* orthorhombic Li$_5$Fe$_6$P$_6$ (Cmm2): r²SCAN crystal density 3.67 g/cm^3, formation energy ΔE$_{cp}$ relative to the most competing phases 45 meV/atom, cohesive energy 3.84 eV per atom, density of states at the Fermi level 0.39 per eV per atom
* monoclinic Pd$_3$S$_4$Br$_2$ (C2/m): HSE calculated band gap 1.31 eV
* orthorhombic Sr$_2$FeScO$_5$ (Ima2): r2SCAN+U crystal density 4.58 g/cm^3, formation energy ΔE$_{cp}$ relative to the most competing phases -1 meV/atom
* hexagonal NbV$_2$B$_6$ (P6/mmm): r²SCAN formation energy per atom -0.76 eV per atom